First-principles data

InGeS3 (P-31m) by HSE06+D3(BJ) → calculated E_gap 1.74 eV
Sb3Se2 (R-3m), -1.2% biaxial strain in the (0001) plane by r2SCAN → lowest ω_opt(Γ) (< 0 if imaginary) 28.62 cm-1
Hf3Se2 (I4/mmm) by rev-vdW-DF2 → N(E) within ~0.2 eV of E_F 0.335 states/eV per atom
Ga₅InSe₃Te₃ (Cm, No. 8), +2% [010] uniaxial strain, lateral dimensions fixed by PET-OMAD-S+D3(BJ) (machine-learned potential) → lowest ω_opt(Γ) (< 0 if imaginary) 40.06 cm-1
MgSe₃Te₂Zn₄ (Cm, No. 8) by PBEsol → reciprocal of the direction-averaged inverse hole effective mass 0.244 mₑ
BiKSe₂ (R3m, No. 160), at 3 GPa by r2SCAN → ε(0) 28.9
AgAlSSe (I2₁2₁2₁, No. 24) by r2SCANh+SOC → calculated E_gap 2.72 eV
VNi2Al (Fm-3m) by r2SCAN+SOC → N(E) within ~0.2 eV of E_F 0.821 states/eV per atom